DFT results

## V3CrB6 (space group Amm2)
r2SCAN meta-GGA results
net magnetic moment: 0.00 μB/atom

## tetragonal Cu9Co8Se16 (space group #121)
r2SCAN meta-GGA results
remark: the magnetic order is undecided
net magnetic moment: 0.20 μB/atom

## monoclinic CaCuO2 (space group #12)
r²SCAN+U results
net magnetic moment: 0.00 μB/atom

## Sr2RuNbO6 (space group P-62c)
r2SCAN meta-GGA results
net magnetic moment: 0.00 μB/atom

## triclinic Sr2ZnI6 (space group #2)
r2SCAN meta-GGA results
net magnetic moment: 0.00 μB/atom

## monoclinic Mg2VO4 (space group #8)
r2SCAN meta-GGA results
remark: the magnetic order is undecided
net magnetic moment: 0.14 μB/atom

## Mg2SnF6 (space group P-31m)
r2SCAN meta-GGA results
net magnetic moment: 0.00 μB/atom

## monoclinic ZrWMoO7 (space group #12)
r²SCAN+rVV10 results
remark: the magnetic order is undecided
net magnetic moment: 0.00 μB/atom

## orthorhombic YNiO(BO3) (space group #62)
r²SCAN+U results
net magnetic moment: 0.00 μB/atom

## orthorhombic MgAlON (space group #29)
r2SCAN meta-GGA results
net magnetic moment: 0.00 μB/atom

## Cd6BeCoCr16S32 (space group P3m1)
HSE06 hybrid DFT results
remark: the magnetic order is undecided
net magnetic moment: 0.80 μB/atom

## ZnSc2CrO6 (space group P-1)
r²SCAN+U results
net magnetic moment: 0.20 μB/atom

## tetragonal MnAgAl2 (space group #123)
r2SCAN meta-GGA results
net magnetic moment: 0.00 μB/atom

## orthorhombic BiMnRhSe4 (space group #74)
r²SCAN+rVV10 results
net magnetic moment: 0.00 μB/atom

## Ca9La3Ni3Ti5TaN18 (space group Fmm2)
r2SCAN meta-GGA results
remark: the magnetic order is undecided
net magnetic moment: 0.00 μB/atom

## orthorhombic InZr2TiN5 (space group #31)
r2SCAN meta-GGA results
net magnetic moment: 0.00 μB/atom